Simulation summary

rev-vdW-DF2//r2SCAN+rVV10 run on OH-terminated amorphous SiO2 (4.1 OH nm⁻²), etch step (*O)SiF3 + SF4(g) → *OSF3 + SiF4(g) (SF4 breaking the last Si-O back bond; once the site has reacted with 2 HF), Si site with initial Si-F bond lengths of 1.56, 1.57 and 1.57 Å and Si-O of 1.60 Å, cleavage of the 1.60 Å bond, 1.45 nm² surface cell (remark: r2SCAN+rVV10 missed its lab check on barriers; one patch of a glass that a learned potential made; one site of one small amorphous model; the surface is metastable, as it has a lower form) finished: energy barrier from the adsorbed reactants to the transition state = 0.57 eV, saddle-point energy relative to the separated-reactant asymptote = 0.15 eV, reverse energy barrier ΔE‡ relative to an intermediate = 0.18 eV
HSE06-D3(BJ)//r2SCAN+rVV10 run on amorphous Si3N4 with 4.3 NH2 and 4.3 NH per nm², reaction NH2* + aniline → NHPh* + NH3 (surface group's replacement), 1.16 nm² supercell (remark: not checked against measurements; a lower path may exist; its edge-sharing tetrahedra may be unusually reactive; one patch of a glass that a learned potential made) finished: E_a (from the adsorbed state) = 1.86 eV, saddle-point energy relative to the reactant asymptote = 0.88 eV, ΔE‡_rev (adsorbed products → TS) = 1.75 eV, overall ΔE‡ including the desorption step (greatest rise from any state to any that follows it) = 1.86 eV
rev-vdW-DF2//r2SCAN+rVV10 run on Si(100)-(2×1):H with one H per dimer atom, reaction Hacac → C5H8O2* (in which the surface's Si-Si bond parts; Hacac = acetylacetone (enol)), 1.18 nm² supercell (remark: r2SCAN+rVV10 missed its lab check on barriers) finished: E_a from the adsorbed state = 1.37 eV, ΔE‡ relative to the separated reactants = 1.02 eV
HSE06-D3(BJ)//r2SCAN+rVV10 run on otherwise H-covered Si(001)-2×1, reaction Si2H6(g) → Si2H5* + H* (dissociative adsorption; Si2H5 goes to the Ge atom and H to the Si atom) at the two atoms of one dimer (bare Si and bare Ge), 2.36 nm² cell (remark: r2SCAN+rVV10 missed its lab check on barriers) finished: activation barrier from the adsorbed state = 0.27 eV, ΔE_TS with reactants at infinite separation as reference = -0.40 eV, energy barrier of the reverse step = 2.05 eV, overall barrier height, largest energy difference between any state and a later, higher one = 0.27 eV
ωB97M-V//r2SCAN+rVV10 run on amorphous Al2O3 surface with an OH density of 7.2 nm⁻², reaction EtOH → OEt* + H* (by O-H scission; EtOH = ethanol), 1.11 nm² supercell (remark: r2SCAN+rVV10 missed its lab check on barriers; one patch of a glass that a learned potential made; the slab has a lower form) finished: E_a from the adsorbed state = 0.68 eV, ΔE‡ relative to the separated reactants = -0.52 eV
ωB97M-V//r2SCAN+rVV10 run on surface-fluorinated monoclinic HfO2(-111) (F coverage: 18.3 atoms/nm²), etch step *HfF5 + HCl(g) → *HfF5-Cl + H (on 1 F) (HCl splitting its H-Cl bond), 1.31 nm² surface cell (remark: not checked against measurements; the surface is metastable, as it has a lower form) finished: intrinsic activation energy (relative to the adsorbed reactant) = 0.98 eV, saddle-point energy relative to the separated reactants = 0.60 eV, maximum energy climb along the reaction path, from any state to a later one = 0.98 eV